Q: What does MACE-MPA-0 (machine-learned potential) give for In₉NiCoK in P6̄m2?
A: The heat of formation is -0.1 eV per atom.

Q: What does PBE give for Nb₅Hf₃C₇N in Amm2?
A: The heat of formation is -0.9 eV per atom.

Task: estimate the LDA result for Nb₂S₃Te in Pmn2₁ (remark: doubtful: it includes the strain energy of another functional's geometry).
Answer: heat of formation -1.0 eV per atom

Task: estimate the MACE-MPA-0+D3(BJ) (machine-learned potential) result for In4AlGa3P6As2 in Pm.
Answer: heat of formation -0.3 eV per atom

Task: estimate the PET-OMat-S (machine-learned potential) result for NiAs-type BiPt.
Answer: heat of formation -0.3 eV per atom

Q: What does PET-MAD-S 1.6 (machine-learned potential) give for SnNbS₄ in P2/m (remark: doubtful: it includes the strain energy of another functional's geometry)?
A: The heat of formation is -0.8 eV per atom.

Task: estimate the SevenNet-0 (machine-learned potential) result for GaInO₃ in R3c.
Answer: heat of formation -1.7 eV per atom

Task: estimate the PBE result for Cu₃Co in Pm3̄m (remark: doubtful: it includes the strain energy of another functional's geometry).
Answer: heat of formation 0.2 eV per atom

Q: What does PBE give for Ga₃AsSb₂ in P3m1 (remark: doubtful: it includes the strain energy of another functional's geometry)?
A: The heat of formation is -0.2 eV per atom.

Task: estimate the LAK result for Ni₃Co₃Fe₂ in P4mm (remark: doubtful: it includes the strain energy of another functional's geometry).
Answer: heat of formation 0.0 eV per atom

Q: What does SevenNet-l3i5 (machine-learned potential) give for Pt₂ThSi₂ in P4/nmm?
A: The heat of formation is -1.1 eV per atom.

Q: What does PBE give for CdPbSSe in P6₃mc?
A: The heat of formation is -0.5 eV per atom.